Compound & System & Theory & Remark & ΔBE(Hf 4f7/2) vs. the substrate peak [eV] \\
\hline
fluorinated m-HfO₂(001) with 7.6 bridging F/nm² & surface Hf atom (bonded to 4 O and 2 F, and to F of the adsorbate; 1.1 Å below the adsorbate-free surface's top heavy atom) beside intact adsorbed CHF3, coverage 0.95 × 10¹⁴ cm⁻² & PBEsol ΔSCF on r²SCAN+rVV10 geometries & its lab check passed, but had no case like this; one of several forms of this termination; the surface is metastable, as it has a lower form; less sure for a transition metal in a compound & 0.24 \\